the 180° polarization domain wall on (21$\bar{3}$0) in wurtzite-structure AgI (IDB* inversion domain boundary, kinks every 2½ unit cells, wall step by motion of these kinks, biaxial strain of +3% normal to the c axis) was studied in LDA on r2SCAN+rVV10 geometries (remark: not checked against measurements; the functionals may have ended in unlike forms of the wall), where its domain wall formation energy per unit area equals 29.1 mJ/m².
aqueous [Cu(C9H6NO)(H2O)] (distorted T-shaped, singlet, ligand bound by 1 phenolic O and 1 ring N; ligand, in any protonation state: 8-hydroxyquinolinate) was studied in ωB97M-V/SMD//B3LYP-D4 with no outer waters, where its Cu-N(ring) bond order (Wiberg) equals 0.23, its Wiberg bond index between Cu and the ligand's phenolic O equals 0.09 and its WBI(Cu–OH₂) equals 0.17.
Within HISS + transition-state theory with r2SCAN prefactors, oxygen vacancy in amorphous Ga–Zn–O (Ga:Zn = 5:1) (S7 (174-atom structural model)) (remark: a learned potential made the glass; not checked against measurements) is found to have a diffusion activation energy of the defect (charge state +2, 100–400 °C) of 1.54 eV and a log D$_0$ (base 10, D$_0$ in cm²/s) from the Arrhenius relation D = D$_0$ exp(-E$_a$/kT), q = +2, 100 to 400 °C of -1.0.
An Y atom occupying a Hf lattice site next to the Li interstitial in monoclinic HfO$_2$ (net charge 0 e) was studied in DFT (r2SCAN) (remark: such values missed their lab check), where its defect-induced change in the 1s binding energy of one oxygen atom 3.3 Å from the center of the defect (initial-state model, relative to the perfect crystal) equals -0.41 eV, its defect-induced change in the 1s binding energy of one oxygen atom 3.4 Å from the center of the defect (initial-state model, relative to the perfect crystal) equals 0.13 eV, its defect-induced change in the 1s binding energy of one oxygen atom 3.5 Å from the center of the defect (initial-state model, relative to the perfect crystal) equals -0.25 eV, its O 1s ΔBE (initial state, defective minus perfect crystal, 2-atom average at 3.7 Å from the defect center) equals 0.17 eV, its defect-induced change in the 1s binding energy of one oxygen atom 4.2 Å from the center of the defect (initial-state model, relative to the perfect crystal) equals -0.34 eV and its defect-induced change in the 1s binding energy of one oxygen atom 6.4 Å from the center of the defect (initial-state model, relative to the perfect crystal) equals 0.16 eV.
Within r2SCAN+rVV10, aniline adsorbed on α-quartz SiO2(0001) with 9.7 F per nm² (undissociated, 0.70 molecules/nm²) (remark: not checked against measurements) is found to have an adsorption energy, negative when adsorption is favourable of -0.60 eV.
The Co interstitial in wurtzite AlN (P6$_3$mc) (q = -1, defect density 1×10²⁰ cm⁻³, without phonon-carrier scattering, orientational average) was studied in r2SCAN + T-matrix and Boltzmann transport (remark: this method missed its lab check on dopants that give free carriers; the defect's scattering is probably a little low), where its drop in κ$_{lat}$ at T = 300 K equals 61 % and its 1/κ$_{defective}$ − 1/κ$_{pristine}$ at 300 K equals 4.5 m K/kW.
Within hybrid DFT (HSE06), interstitial carbon near the 4H-SiC(0001)/Al$_2$O$_3$ interface (a-Al$_2$O$_3$/4H-SiC(0001) Si-face, interface 1, 1.1 Å into the a-Al$_2$O$_3$, q = +2: 1 Al + 2 O neighbours, q = -2: 3 Al + 1 O neighbours) (remark: one site in one model; a metastable level; includes a wider rearrangement of the stack; its depth differs with its charge; this method missed its lab check) is found to have a Fermi level above the 4H-SiC VBM at which charge states 0 and -1 have equal formation energy of 2.66 eV, a (0/-1) level below E$_C$ of 4H-SiC of 0.48 eV, a thermodynamic charge-state transition energy (0/-1) measured from the valence band top of amorphous Al$_2$O$_3$ of 4.37 eV and a trap depth below the conduction band of amorphous Al$_2$O$_3$, 0/-1 transition of 1.07 eV.
Within r2SCAN+rVV10//rev-vdW-DF2, the reaction cyclo[CCCH2CHCCHCH2CH]* + O* → cyclo[CCCHCH2CHCCHCH]* + OH* on Pt(111) (remark: not checked against measurements) is found to have an energy change of the surface reaction, each species adsorbed on its own of 0.15 eV.
one Nb atom on free-standing monolayer 1T-ZrS2 with two S vacancies, one in each face and as close as they can be (where it lands, in a periodic sheet of 46 atoms) was studied in HSE06+rVV10 on r2SCAN+rVV10 geometries, where its absolute HOMO level on the vacuum scale, atom side equals -5.30 eV and its LUMO energy relative to the vacuum level on the atom's side equals -4.94 eV.
a vacuum-separated ZrO$_2$ (101) slab containing 6 cation planes and constructed from the tetragonal structure (space group P42/nmc) (indexed on a 3.6 × 3.6 × 5.2 Å cell, with 2 H2O taken up on each face, doped with 1 Ge for Zr per 45 Å² cell, dopants in the second cation layer) was studied in PBEsol on r2SCAN+rVV10 geometries (remark: not checked against measurements; sensitive to the arrangement of H), where its vacuum-level offset of the doped film minus that of the undoped film (dopant-side face relative to the opposite face) equals 0.23 eV.
SiH2I2 adsorbed on Si-terminated C54-TiSi2(111) precovered with 3.7 N(CH3)2 per nm² (1.36 nm² cell) was studied in RPBE//rev-vdW-DF2 (remark: the same calculation in rev-vdW-DF2 missed its lab check on clean surfaces; it may split as it lands), where its surface binding energy of the adsorbate, E$_b$ (negative if bound) equals 0.25 eV.
Within hybrid DFT (HSE06), a Cr atom occupying a Ti lattice site in antiferrodistortive SrTiO$_3$ (N↑ − N↓ equivalent to 0 μB at q = +2 and 1 μB at q = +1) (remark: the same atoms are lower as another defect; depends on the cell's size; the host itself traps this carrier about as well; may include a distortion of the host itself) is found to have an E(2+/+) - E$_{VBM}$ of 0.58 eV and an E$_{CBM}$ - E(2+/+) of 2.78 eV.
Within G0W0@ωB97X-D3(BJ)//ωB97X-D3(BJ), gaseous RuCl2(CO)4 (name: tetracarbonyldichlororuthenium) (remark: not checked against measurements) is found to have a negative of the energy of occupied level 1 relative to vacuum, counted from the highest, degenerate levels grouped of 9.7 eV, a negative of the energy of occupied level 2 relative to vacuum, counted from the highest, degenerate levels grouped of 9.9 eV, a negative of the energy of occupied level 3 relative to vacuum, counted from the highest, degenerate levels grouped of 10.1 eV, a negative of the energy of occupied level 4 relative to vacuum, counted from the highest, degenerate levels grouped of 10.2 eV, a negative of the energy of occupied level 5 relative to vacuum, counted from the highest, degenerate levels grouped of 11.6 eV and a negative of the energy of occupied level 6 relative to vacuum, counted from the highest, degenerate levels grouped of 11.7 eV.
A Ge atom (bonded to 2 Si at 2.40 to 2.45 Å and 1 Ge at 2.48 Å; 0.0 Å from the defect's centre; 1.0 Å into the Si0.75Ge0.25 from the interface) at a Ge dangling bond (backed by two Si and one Ge) (charge -1; 1.0 Å into the Si0.75Ge0.25 from the interface) in a stack of SiO$_2$/Si$_{0.75}$Ge$_{0.25}$(001) stack (unstrained substrate) was studied in HSE06 ΔSCF (remark: atoms' shifts narrowly missed their lab check; one small model of the interface; the alloy is an ordered stand-in), where its Ge 2p chemical shift relative to the same atom in the absence of the defect equals -1.34 eV.
Within DFT (PBEsol), W diffusion along the Σ11 (332)[1-10] symmetric tilt grain boundary in bcc Mo (remark: the same calculation in r2SCAN missed its lab check) is found to have a Q ∥ [1$\bar{1}$0] (incl. any defect formation) of 3.39 eV, a Q ∥ [11$\bar{3}$] (incl. any defect formation) of 2.97 eV, an activation energy difference relative to bulk diffusion, along the easiest direction of -1.50 eV and an activation energy in the easiest direction minus the bulk value, plus the segregation energy of -1.49 eV.
Within r2SCAN+rVV10, Sr and Hf co-doped wurtzite AlN (12.5% and 12.5% of cation sites, respectively) (unstressed, disorder represented by a single Al$_{36}$Sr$_6$Hf$_6$N$_{48}$ quasirandom cell) is found to have an effective number of nearest neighbors of N of 3.5 and a mean bond length at N sites of 1.929 Å.